Simulation summary

Crystal  Symmetry  Case  Functional  Remark  Result
monoclinic Hf2Se3(010) slab  C2/c  slab thickness = 11.1 Å  HSE06  doubtful: it includes the strain energy of another functional's geometry  γ_surf 0.58 J m⁻²
orthorhombic Cu3AuAg2In4Sn2  Fmm2  -  HSE06  -  atomic volume 21.2 Å³ per atom